Simulation summary

We ran ωB97M-V//r²SCAN+rVV10 on HexSH adsorbed on α-cristobalite SiO2(101) with 4.9 single silanols per nm² (coverage 0.61 × 10¹⁴ cm⁻², molecular state) (remark: the same calculation in r2SCAN+rVV10 missed its lab check) and found that its adsorption energy (negative if bound) is -0.82 eV.